Computed values

crystal & symmetry & system & functional & remark & result \\
\hline
W_2 cluster on α-cristobalite SiO$_{2}$(101) (4.9 NH$_{2}$/nm²) & - & putative global minimum, unreacted with the surface & rev-vdW-DF2 & the same calculation in r2SCAN+rVV10 missed its lab check; may include a change of the surface itself; rests on an intact structure that is metastable against reacting with the surface; the surface is metastable, as it has a lower form & binding energy per atom relative to isolated adatoms (positive = bound) 2.31 eV; energy required to detach a single atom from the cluster onto the bare surface as an isolated adatom 4.62 eV \\
clean Si(001)-2×1, strained by −1.5% in its plane & - & reaction Si2H6(g) → SiH3* + SiH3* (dissociative adsorption; the two halves go to facing atoms of two dimer rows) at whichever two nearby dimer atoms give the lowest path (bare Si and bare Si), 2.29 nm² cell & r2SCAN+rVV10 & - & change in activation energy on including ZPE, with the adsorbed state as the initial state 0.01 eV; zero-point correction to E$_{TS}$, with the separated reactants as the zero of energy 0.03 eV; change in the pre-reaction adsorption energy on including ZPE 0.02 eV \\
3-atom In cluster on the Ru(0001) surface & - & putative global minimum, unreacted with the surface & RPBE & the same calculation in r2SCAN+rVV10 missed its lab check & binding energy per atom relative to isolated adatoms (positive = bound) 0.04 eV; energy required to detach a single atom from the cluster onto the bare surface as an isolated adatom 0.11 eV; cluster binding energy per atom with respect to atoms in vacuum (> 0 if bound) 2.74 eV \\
amorphous InGaZnO$_{4}$ (a-InGaZnO$_{4}$) & - & Zn atom (neighbours O at 1.93, 1.97, 2.13 and 2.26 Å; nearest metal Ga at 2.73 Å; 1.88 Å from the defect) at an O vacancy (charge +1; the missing O was bonded to 1 In, 1 Ga and 1 Zn; nearest metals Zn at 1.9 Å, Ga at 2.0 Å, In at 2.6 Å, Ga at 2.6 Å and In at 2.9 Å) & r²SCAN & not checked against measurements; a learned potential made the glass; it may ionize in a larger cell; the isotropic part lacks core polarization; this form is never the stable one in HSE06 & a$_{iso}$(⁶⁷Zn) 73.7 MHz; ⁶⁷Zn hyperfine principal value (smallest in magnitude) 66.6 MHz; intermediate-magnitude principal value of the ⁶⁷Zn hyperfine tensor 67.4 MHz; ⁶⁷Zn hyperfine principal value (largest in magnitude) 87.2 MHz \\
baddeleyite-type hafnium dioxide & - & Mn interstitial defect (Mn$_{\mathrm{i}}$) & DD-RSH-CAM & a lower state may be missing; less sure for a partly filled d or f shell; a charge may not be stable; this method missed its lab check & donor level (+/0) above E$_{v}$ 5.88 eV; donor level (+/0) below E$_{c}$ 0.90 eV; acceptor level (0/-) above E$_{v}$ 6.00 eV; acceptor level (0/-) below E$_{c}$ 0.78 eV \\
one silicon atom adsorbed on the bare (0001) face of β-phase Si$_{3}$N$_{4}$ & - & - & HSE06+D3(BJ)//r2SCAN+rVV10 & not checked against measurements; the adatom is metastable, as it's lower once it enters or rearranges the surface; the surface is metastable, as it has a lower form & E$_{ads}$ (vs. isolated atom, negative = bound) -4.926 eV \\
cubic gallium monoarsenide & - & N-H pair (N$_{\mathrm{As}}$–H$_{\mathrm{i}}$), minimum-energy configuration at every charge state & HSE & - & relaxation volume in charge state 0 -11.3 Å³; rate of change of formation energy with (001) in-plane biaxial tensile strain at charge 0 58 meV/%; lowest slope of formation energy vs. tensile strain among defect orientations, uniaxial stress along [110], charge 0 -18 meV/%; strain derivative of the defect formation energy for uniaxial stress along [110] (tensile strain positive), charge state 0, maximum over defect orientations 75 meV/% \\
amorphous Ga-Zn oxide (Ga:Zn = 5:1) & - & Ga atom (neighbours O at 1.86, 1.87, 1.88 and 1.89 Å; nearest metal Ga at 3.00 Å; 2.06 Å from the defect) at an O vacancy (charge +1; the missing O was bonded to 3 Ga; nearest metals Ga at 1.7 Å, Ga at 1.9 Å, Ga at 2.1 Å, Ga at 2.8 Å and Zn at 3.1 Å) & HSE06 on r2SCAN geometries & not checked against measurements; a learned potential made the glass; this method's Ga and In couplings were 30 to 70% too small in two measured radicals; the isotropic part lacks core polarization; this form is never the stable one in HSE06 & Fermi contact term of the ⁶⁹Ga nucleus 48.2 MHz; principal ⁶⁹Ga hyperfine coupling constant of smallest magnitude 43.8 MHz; intermediate-magnitude principal value of the ⁶⁹Ga hyperfine tensor 44.3 MHz; ⁶⁹Ga hyperfine principal value (largest in magnitude) 56.6 MHz \\
Rh (metallic rhodium) & Fm$\bar{3}$m & C bound to a monovacancy, C in 5-fold Rh coordination & r²SCAN & - & closest C-Rh contact 1.97 Å; C–vacancy distance (vacancy on the nearest ideal Rh site) 1.85 Å \\
W-doped Σ7 (321)[$\bar{1}$11] symmetric tilt grain boundary of bcc Mo & - & substitutional solute on the Mo site, 1.08 atoms nm⁻² & LAK + Landauer transport & the same calculation in r2SCAN missed its lab check on pure metals' clean boundaries; the solute hardly binds there; the solute's site lies off the boundary plane; may not be converged & solute-induced increase in specific grain boundary resistance 0.018 fΩ m²; area-specific resistance 0.820 fΩ m²; electron reflection coefficient R (mean) 48.4 %; area-normalised Landauer conductance, G/A 0.5911 ×10¹⁵ S/m² \\